Relaxed structures from a DFT study of interstitial Zn at the As core of the perfect 60° dislocation in GaAs (F-43m)

They can include metastable forms and reference structures, such as a clean host or a free molecule. Learned potentials proposed many of the starting structures, and made any amorphous part.

The defect in the dipole's cell (As288Ga288Zn, charge -1, net moment 1 μB), relaxed in r2SCAN:
577
Lattice="18.9511 -19.7375 -0.8986 22.6495 19.7375 0.508 0 0 16.0337" pbc="T T T"
As 24.839 -0.44 -0.226
As 23.034 -3.719 0.023
Ga 18.355 -2.887 0.025
Ga 25.337 -2.877 0.017
Ga 23.191 -6.181 0.147
As 16.114 -3.76 0.127
As 11.195 -0.728 0.129
As 20.635 -16.869 0.195
Ga 23.012 -16.038 0.186
As 23.186 -13.57 0.225
Ga 25.548 -12.774 0.241
As 25.607 -10.284 0.225
Ga 20.932 -9.462 0.224
As 20.885 -7.002 0.174
As 27.961 -6.928 0.203
Ga 16.273 -6.201 0.245
As 30.346 -3.445 0.183
Ga 16.119 -16.038 0.261
As 16.275 -13.583 0.326
Ga 18.581 -12.75 0.263
As 18.629 -10.296 0.272
Ga 27.952 -9.443 0.259
Ga 30.303 -5.998 0.273
Ga 14.065 -9.463 0.404
As 14.005 -7.034 0.426
Ga 11.648 -3.114 0.433
As 11.783 -10.28 0.517
Ga 32.877 -2.744 0.489
Ga 9.466 -6.378 0.624
As 7.151 -7.057 0.719
As 9.441 -3.993 0.742
As 40.408 -0.442 0.651
As 33.51 -0.322 0.725
Ga 35.912 0.44 0.677
As 36.46 2.865 0.832
Ga 5.116 -2.872 0.851
As 5.468 -0.427 0.954
Ga 1.172 0.436 1.034
Ga 7.795 0.36 0.978
Ga 32.137 3.969 1.008
Ga 34.443 7.049 0.962
As 8.767 2.7 1.108
As 32.131 6.361 1.062
As 29.899 3.118 1.158
As 11.31 5.985 1.244
Ga 27.562 7.077 1.244
Ga 29.812 10.275 1.16
Ga 11.368 3.429 1.274
Ga 13.654 6.908 1.329
As 13.657 9.431 1.272
As 27.519 9.495 1.257
Ga 16.001 10.262 1.346
Ga 22.97 10.274 1.347
As 16.06 12.75 1.35
Ga 25.311 13.58 1.33
Ga 25.457 3.737 1.409
As 18.415 6.146 1.407
As 25.317 6.183 1.351
Ga 20.719 6.976 1.402
As 20.668 9.437 1.373
As 23.012 12.729 1.371
Ga 18.417 13.55 1.391
As 18.612 16.015 1.449
As 25.459 16.03 1.398
As 16.281 2.83 1.469
As 23.223 2.854 1.504
Ga 18.58 3.682 1.494
Ga 20.981 16.858 1.457
As 14.477 -0.531 1.589
Ga 16.721 0.383 1.697
Ga 23.643 0.415 1.735
As 21.393 -0.449 1.758
As 28.284 -0.361 1.771
As 19.539 -3.724 2.046
Ga 21.815 -2.89 1.998
Ga 30.28 0.896 2.038
As 26.617 -3.663 2.063
Ga 14.951 -2.932 2.11
Ga 28.961 -2.772 2.119
Ga 19.532 -16.032 2.212
Ga 22.04 -12.744 2.232
As 22.097 -10.279 2.228
Ga 24.427 -9.462 2.222
As 17.431 -7.022 2.242
As 24.397 -6.986 2.165
Ga 19.71 -6.179 2.17
Ga 26.723 -6.143 2.186
As 17.196 -16.888 2.251
As 19.71 -13.574 2.258
Ga 15.18 -12.729 2.344
As 29.115 -10.313 2.281
Ga 17.489 -9.467 2.281
As 31.478 -6.896 2.308
As 15.201 -10.293 2.381
Zn 10.77 -0.322 2.423
Ga 10.641 -9.501 2.545
Ga 12.859 -6.213 2.451
Ga 33.853 -6.128 2.45
As 12.738 -3.777 2.484
As 34.015 -3.645 2.5
As 10.611 -7.097 2.61
Ga 36.445 -2.868 2.562
Ga 6.035 -6.243 2.744
As 36.967 -0.437 2.67
Ga 39.34 0.416 2.666
As 6.079 -3.827 2.833
Ga 8.359 -3.125 2.765
Ga 32.57 0.722 2.771
As 8.511 -0.738 2.946
Ga 35.459 3.787 2.857
As 35.538 6.212 2.942
As 2.241 -0.422 3.036
As 33.17 3.082 2.979
Ga 4.619 0.426 3.072
As 5.188 2.852 3.087
Ga 7.632 3.607 3.109
As 7.753 6.102 3.147
Ga 30.998 7.124 3.09
As 30.969 9.528 3.145
Ga 28.767 3.915 3.177
As 28.719 6.324 3.234
Ga 10.125 6.905 3.21
As 12.715 2.693 3.317
As 24.105 9.444 3.345
Ga 12.489 10.313 3.256
Ga 26.382 10.291 3.277
As 26.393 12.72 3.321
As 26.607 2.912 3.42
Ga 15.023 3.646 3.427
As 14.896 6.126 3.357
As 21.887 6.153 3.412
Ga 17.221 6.968 3.399
Ga 24.164 6.998 3.36
As 17.184 9.442 3.359
Ga 19.511 10.261 3.377
As 19.567 12.725 3.393
Ga 21.893 13.56 3.389
Ga 24.414 16.883 3.432
As 19.786 2.85 3.525
Ga 22.056 3.697 3.494
As 22.083 16.017 3.452
Ga 13.437 0.24 3.629
Ga 20.2 0.404 3.722
Ga 27.058 0.493 3.724
As 17.947 -0.448 3.756
As 24.837 -0.436 3.784
As 23.031 -3.715 4.031
Ga 18.362 -2.885 4.031
Ga 25.335 -2.875 4.024
As 16.125 -3.76 4.129
As 20.637 -16.869 4.208
Ga 23.017 -16.036 4.201
As 23.188 -13.569 4.235
Ga 25.552 -12.775 4.248
As 25.608 -10.285 4.235
Ga 20.933 -9.46 4.23
As 20.884 -7 4.179
As 27.961 -6.928 4.214
Ga 16.283 -6.199 4.246
Ga 23.19 -6.179 4.154
As 30.344 -3.443 4.19
Ga 16.119 -16.036 4.269
As 16.275 -13.582 4.332
Ga 18.581 -12.747 4.269
As 18.628 -10.292 4.278
Ga 27.953 -9.446 4.275
Ga 30.302 -5.997 4.283
Ga 14.07 -9.471 4.397
As 14.018 -7.045 4.413
As 11.786 -10.279 4.521
Ga 32.876 -2.742 4.498
Ga 9.486 -6.286 4.633
Ga 11.682 -2.885 4.559
As 7.177 -7.016 4.726
As 9.487 -3.882 4.733
As 11.409 -0.452 4.726
As 40.411 -0.441 4.662
As 33.509 -0.321 4.732
Ga 35.911 0.442 4.684
As 36.461 2.867 4.839
Ga 5.157 -2.855 4.875
Ga 1.175 0.435 5.046
Ga 32.136 3.97 5.015
Ga 34.443 7.05 4.967
As 5.715 -0.444 5.068
Ga 8.19 0.339 5.086
As 8.834 2.759 5.111
As 32.132 6.362 5.068
As 29.899 3.12 5.165
Ga 11.359 3.533 5.22
As 11.308 6.048 5.228
Ga 29.827 10.307 5.172
Ga 13.66 6.923 5.334
Ga 27.569 7.091 5.255
As 13.661 9.441 5.282
As 27.532 9.512 5.266
Ga 25.323 13.587 5.346
Ga 25.46 3.743 5.419
As 18.419 6.155 5.417
As 25.323 6.191 5.361
Ga 20.722 6.983 5.412
As 20.672 9.443 5.383
Ga 16.004 10.266 5.356
Ga 22.974 10.279 5.358
As 23.021 12.735 5.385
As 16.062 12.753 5.36
Ga 18.42 13.552 5.401
As 25.491 16.038 5.421
As 16.299 2.822 5.475
As 23.226 2.858 5.516
Ga 18.585 3.693 5.506
As 18.614 16.015 5.46
Ga 20.984 16.859 5.468
As 14.713 -0.547 5.669
Ga 23.64 0.417 5.748
As 21.388 -0.444 5.779
As 28.283 -0.361 5.778
Ga 16.878 0.403 5.795
Ga 21.815 -2.886 6.008
Ga 30.278 0.897 6.04
As 19.542 -3.725 6.054
As 26.615 -3.662 6.072
Ga 28.959 -2.772 6.126
Ga 19.531 -16.028 6.219
Ga 22.039 -12.741 6.24
As 22.095 -10.276 6.236
Ga 24.426 -9.461 6.23
As 17.432 -7.02 6.25
As 24.395 -6.985 6.173
Ga 19.71 -6.178 6.177
Ga 26.721 -6.142 6.195
Ga 15.01 -2.948 6.156
As 17.195 -16.886 6.259
As 19.709 -13.57 6.265
Ga 15.179 -12.726 6.349
As 29.119 -10.324 6.298
Ga 17.488 -9.464 6.287
As 31.477 -6.896 6.317
As 15.2 -10.291 6.385
Ga 12.887 -6.262 6.445
Ga 10.639 -9.495 6.543
Ga 33.852 -6.128 6.459
As 12.805 -3.849 6.46
As 34.014 -3.644 6.508
As 10.616 -7.091 6.602
Ga 36.444 -2.867 6.57
As 36.966 -0.435 6.678
Ga 39.34 0.418 6.674
Ga 6.073 -6.203 6.757
Ga 8.456 -3.085 6.806
Ga 12.753 0.278 6.833
Ga 32.566 0.723 6.775
As 6.155 -3.774 6.855
Ga 35.458 3.789 6.863
As 35.538 6.214 6.948
As 2.251 -0.422 7.041
As 33.169 3.082 6.986
As 9.061 -0.732 7.126
Ga 4.631 0.422 7.054
As 5.2 2.85 7.096
Ga 7.649 3.611 7.117
Ga 30.998 7.124 7.096
As 12.623 2.738 7.219
Ga 28.768 3.914 7.185
As 7.759 6.104 7.157
As 28.72 6.323 7.242
Ga 10.137 6.887 7.236
As 30.969 9.528 7.152
Ga 12.489 10.313 7.267
Ga 26.396 10.311 7.286
As 26.425 12.745 7.331
As 26.608 2.913 7.429
Ga 14.995 3.587 7.42
As 14.874 6.086 7.36
As 21.892 6.158 7.421
Ga 17.201 6.946 7.406
Ga 24.169 7.007 7.369
As 17.176 9.426 7.368
As 24.117 9.456 7.353
Ga 19.504 10.253 7.387
As 19.565 12.719 7.403
Ga 21.892 13.558 7.399
Ga 24.417 16.884 7.44
As 19.789 2.85 7.536
Ga 22.057 3.703 7.505
As 22.085 16.016 7.462
Ga 27.06 0.494 7.733
As 18.003 -0.453 7.837
As 24.839 -0.435 7.795
Ga 20.236 0.411 7.775
As 23.032 -3.715 8.04
Ga 18.374 -2.897 8.049
Ga 25.336 -2.874 8.035
As 20.639 -16.865 8.213
Ga 23.021 -16.033 8.202
As 23.187 -13.566 8.242
As 25.608 -10.285 8.243
Ga 20.93 -9.456 8.238
As 20.882 -6.997 8.189
As 27.96 -6.93 8.223
Ga 23.189 -6.178 8.163
As 16.143 -3.775 8.179
As 30.342 -3.445 8.198
Ga 16.116 -16.033 8.274
As 16.273 -13.579 8.338
Ga 25.552 -12.775 8.257
Ga 18.578 -12.742 8.276
As 18.626 -10.288 8.286
Ga 27.953 -9.447 8.284
Ga 16.291 -6.205 8.264
Ga 30.301 -5.998 8.291
Ga 14.073 -9.48 8.409
As 14.027 -7.06 8.428
As 11.204 -0.615 8.418
As 11.784 -10.277 8.523
Ga 11.694 -3.003 8.472
Ga 32.872 -2.743 8.504
Ga 9.484 -6.352 8.644
As 7.17 -7.039 8.737
As 40.413 -0.439 8.668
As 33.501 -0.321 8.737
Ga 35.901 0.443 8.687
As 9.501 -3.968 8.759
As 36.458 2.867 8.845
Ga 5.164 -2.859 8.884
Ga 1.181 0.438 9.047
Ga 32.137 3.969 9.022
Ga 34.442 7.051 8.973
As 5.699 -0.442 9.065
Ga 8.122 0.336 9.087
As 8.809 2.739 9.136
As 32.132 6.36 9.075
As 29.9 3.118 9.173
As 11.317 5.973 9.25
Ga 29.819 10.29 9.18
Ga 11.349 3.408 9.251
Ga 13.65 6.902 9.338
Ga 27.566 7.084 9.263
As 13.657 9.427 9.288
As 27.527 9.504 9.274
Ga 25.459 3.742 9.428
As 18.403 6.129 9.422
As 25.321 6.188 9.369
Ga 20.708 6.969 9.418
As 20.667 9.432 9.39
Ga 15.999 10.259 9.362
Ga 22.971 10.275 9.364
As 16.06 12.748 9.367
As 23.024 12.732 9.391
Ga 18.417 13.55 9.408
Ga 25.327 13.588 9.352
As 25.496 16.039 9.427
As 14.439 -0.636 9.509
As 16.247 2.786 9.479
As 23.227 2.856 9.524
Ga 18.547 3.657 9.506
As 18.612 16.014 9.467
Ga 20.982 16.861 9.474
Ga 16.635 0.319 9.734
As 21.416 -0.45 9.808
As 28.284 -0.362 9.788
Ga 23.659 0.418 9.77
Ga 21.823 -2.893 10.025
As 19.549 -3.729 10.075
As 26.616 -3.663 10.08
Ga 28.96 -2.772 10.136
Ga 30.28 0.896 10.054
Ga 19.525 -16.022 10.221
Ga 22.035 -12.735 10.245
As 22.093 -10.272 10.243
Ga 24.425 -9.459 10.237
As 24.395 -6.985 10.181
Ga 19.713 -6.181 10.193
Ga 26.722 -6.143 10.203
Ga 14.978 -2.913 10.176
As 17.19 -16.883 10.264
As 19.705 -13.565 10.271
As 29.12 -10.336 10.303
Ga 17.489 -9.469 10.301
As 17.436 -7.026 10.268
As 31.475 -6.901 10.324
Ga 15.18 -12.733 10.36
As 15.203 -10.3 10.396
Ga 12.875 -6.269 10.447
Ga 33.849 -6.13 10.465
As 12.785 -3.862 10.453
As 34.009 -3.646 10.514
Ga 10.64 -9.52 10.556
As 10.616 -7.123 10.619
Ga 36.437 -2.868 10.574
As 36.952 -0.435 10.68
Ga 39.319 0.423 10.667
Ga 6.073 -6.207 10.764
Ga 8.465 -3.095 10.8
Ga 32.569 0.723 10.787
As 6.16 -3.776 10.862
Ga 35.459 3.788 10.871
As 2.252 -0.418 11.043
As 33.17 3.081 10.994
As 35.537 6.213 10.955
As 9.063 -0.732 11.11
Ga 4.634 0.431 11.061
As 5.193 2.858 11.105
Ga 7.641 3.615 11.137
Ga 30.996 7.116 11.104
Ga 28.769 3.91 11.194
As 7.757 6.104 11.167
Ga 10.142 6.87 11.234
As 30.966 9.517 11.161
As 12.676 2.656 11.292
As 28.718 6.317 11.25
Ga 12.488 10.305 11.271
Ga 26.393 10.307 11.293
As 26.424 12.742 11.339
Ga 13.194 0.169 11.406
As 26.609 2.909 11.437
Ga 14.985 3.613 11.428
As 14.879 6.101 11.367
As 21.885 6.151 11.427
Ga 17.206 6.949 11.411
Ga 24.163 7.002 11.375
As 17.178 9.428 11.375
As 24.113 9.452 11.361
Ga 19.505 10.254 11.393
As 19.566 12.72 11.409
Ga 21.893 13.558 11.404
Ga 24.418 16.886 11.443
As 19.772 2.843 11.537
Ga 22.045 3.694 11.508
As 22.085 16.016 11.466
Ga 27.067 0.492 11.747
As 17.924 -0.464 11.767
As 24.85 -0.438 11.811
Ga 20.177 0.398 11.751
Ga 25.34 -2.877 12.046
As 23.037 -3.719 12.054
Ga 18.357 -2.893 12.057
As 20.628 -16.864 12.214
Ga 23.006 -16.02 12.205
As 23.182 -13.557 12.246
As 25.607 -10.282 12.249
As 20.885 -7.002 12.202
As 27.962 -6.934 12.229
Ga 23.192 -6.181 12.174
As 16.127 -3.78 12.171
As 30.344 -3.447 12.206
Ga 16.117 -16.035 12.286
Ga 25.549 -12.77 12.263
Ga 18.578 -12.747 12.288
As 18.626 -10.293 12.299
Ga 20.931 -9.461 12.25
Ga 27.955 -9.453 12.289
Ga 16.282 -6.213 12.276
Ga 30.302 -6 12.299
As 16.272 -13.58 12.353
Ga 14.072 -9.489 12.418
As 14.021 -7.071 12.428
As 11.161 -0.642 12.416
As 11.785 -10.29 12.537
Ga 11.651 -3.024 12.455
Ga 32.874 -2.743 12.514
Ga 9.473 -6.373 12.649
As 7.16 -7.052 12.745
As 40.38 -0.44 12.658
As 33.506 -0.321 12.75
Ga 35.908 0.443 12.701
As 9.472 -3.989 12.766
Ga 5.154 -2.862 12.885
As 36.458 2.869 12.856
Ga 1.128 0.445 13.021
Ga 32.137 3.964 13.032
Ga 34.443 7.041 12.984
As 5.684 -0.444 13.07
Ga 8.121 0.331 13.073
As 8.813 2.737 13.144
As 32.131 6.355 13.084
As 29.901 3.113 13.182
Ga 11.359 3.425 13.248
Ga 29.814 10.278 13.186
As 11.318 5.98 13.262
Ga 13.653 6.907 13.346
Ga 27.562 7.078 13.27
As 13.657 9.429 13.297
As 27.521 9.497 13.282
Ga 25.455 3.736 13.434
As 18.408 6.138 13.431
As 25.316 6.183 13.376
Ga 20.713 6.972 13.426
As 20.668 9.434 13.398
Ga 16 10.259 13.369
Ga 22.971 10.274 13.372
As 16.058 12.747 13.373
As 23.021 12.731 13.398
Ga 18.414 13.548 13.414
Ga 25.323 13.584 13.357
As 25.489 16.035 13.43
As 16.26 2.815 13.484
As 23.22 2.853 13.528
Ga 18.562 3.671 13.516
As 18.605 16.013 13.47
Ga 20.971 16.857 13.473
As 14.461 -0.561 13.603
Ga 16.697 0.366 13.715
As 21.384 -0.452 13.791
As 28.29 -0.364 13.799
Ga 23.637 0.414 13.765
Ga 21.814 -2.892 14.028
As 19.54 -3.728 14.078
As 26.619 -3.665 14.089
Ga 14.951 -2.938 14.145
Ga 28.963 -2.775 14.145
Ga 30.284 0.894 14.069
Ga 19.528 -16.031 14.233
Ga 24.426 -9.462 14.247
As 24.398 -6.988 14.191
Ga 19.709 -6.181 14.2
Ga 26.723 -6.144 14.209
As 17.193 -16.887 14.275
As 19.708 -13.573 14.282
Ga 22.037 -12.742 14.258
As 22.095 -10.278 14.254
As 29.12 -10.335 14.312
Ga 17.487 -9.469 14.312
As 17.43 -7.026 14.277
As 31.476 -6.9 14.332
Ga 15.178 -12.726 14.375
As 15.196 -10.289 14.416
Ga 12.877 -6.287 14.449
As 12.764 -3.877 14.434
Ga 33.851 -6.13 14.474
As 34.013 -3.646 14.523
Ga 10.638 -9.524 14.565
As 10.612 -7.126 14.627
Ga 36.443 -2.868 14.585
As 36.965 -0.436 14.694
Ga 39.338 0.417 14.688
Ga 6.065 -6.216 14.771
Ga 8.442 -3.111 14.801
Ga 32.573 0.723 14.799
As 6.139 -3.784 14.868
Ga 35.46 3.788 14.883
As 2.165 -0.419 15.015
Ga 4.497 0.456 14.988
As 33.171 3.083 15.005
As 35.538 6.213 14.969
As 8.939 -0.721 15.145
As 5.175 2.858 15.098
Ga 7.633 3.618 15.138
Ga 30.995 7.112 15.112
Ga 28.767 3.907 15.201
As 7.751 6.106 15.171
Ga 10.137 6.87 15.246
As 30.964 9.513 15.168
As 12.684 2.735 15.327
As 28.716 6.314 15.257
Ga 12.488 10.307 15.281
Ga 26.39 10.304 15.302
As 26.416 12.738 15.347
As 26.606 2.908 15.444
As 14.886 6.117 15.38
As 21.887 6.152 15.436
Ga 17.215 6.959 15.422
Ga 24.165 7.001 15.384
As 17.179 9.434 15.383
As 24.111 9.45 15.369
Ga 19.506 10.255 15.401
As 19.561 12.72 15.415
Ga 21.886 13.555 15.409
Ga 24.393 16.878 15.439
Ga 13.276 0.331 15.5
As 19.78 2.848 15.546
Ga 15.024 3.638 15.452
Ga 22.052 3.696 15.517
As 22.067 16.013 15.468
Ga 27.06 0.49 15.749
As 17.926 -0.454 15.77
Ga 20.184 0.403 15.752
